Calculated properties

## reaction Rh(acac)(cod)* → Rh(cod)* + acac* on Rh(111) precovered with 15.9 Zn per nm², 1.57 nm² cell, acac: acetylacetonate, cod: 1,5-cyclooctadiene
r2SCAN+rVV10//rev-vdW-DF2 results
remark: the same calculation in rev-vdW-DF2 missed its lab check on clean surfaces' barriers; the slab's lower magnetic state isn't used
activation energy (Ea) relative to the adsorbed reactant state: 0.10 eV
transition-state energy referenced to the vapour-phase reactant: -0.94 eV